compound & space group & case & functional & remark & E$_{form}$ [eV] \\
\hline
monoclinic TaTi$_2$SnS$_8$ & C2/m & neutral S vacancy (site 2 of 4), pure-element reservoirs, 24-atom supercell & rVV10 & - & 2.6 \\
orthorhombic TaNb$_2$Mo$_3$ & Pmma & neutral Nb-on-Ta antisite, pure-element reservoirs, 24-atom supercell & DFT (r2SCAN) & - & 0.0 \\
tetragonal TiV$_5$Sb$_2$ & P$\bar{4}$m2 & neutral vanadium vacancy (site 1 of 2), pure-element reservoirs, 32-atom supercell & DFT (LDA) & doubtful: it includes the strain energy of another functional's geometry & 1.7 \\
orthorhombic Pd$_3$Cu$_3$Sn$_2$ & Pmm2 & neutral Cu-on-Pd antisite (site 2 of 2), pure-element reservoirs, 32-atom supercell & r2SCAN+SOC & doubtful: it includes the strain energy of another functional's geometry & 0.7 \\